1. SiO2 on Si0.75Ge0.25(110) pseudomorphic to Si, Si dangling bond (backed by three Si, a centre of the Pb family) near the interface, 0.7 Å into the Si0.75Ge0.25 from interface 2, total charge 0, reaction: Si• + H2O → Si-OH + H: r2SCAN+rVV10 + transition-state theory with a kT/h prefactor (remark: one path at one site in one model; the bonds that change differ from those named; the released atom ends up bonded, not free; the products have a lower arrangement; not checked against measurements) log10(k_reverse [s⁻¹]) at 125 °C, incl. ZPE 6.1, log10(k_reverse [s⁻¹]) at 400 °C, incl. ZPE 9.1
2. O₂Si≡Si• centre near the SiO2/Si(111) interface, 1.4 Å into the amorphous SiO2 from interface 1, total charge +1, reaction: Si-H → bare Si + H in a nearby bond: HSE06 + transition-state theory with a kT/h prefactor (remark: one path at one site in one model; this method missed its lab check) log10(k_reverse [s⁻¹]) at 125 °C, incl. ZPE 8.2, log10(k_reverse [s⁻¹]) at 400 °C, incl. ZPE 10.3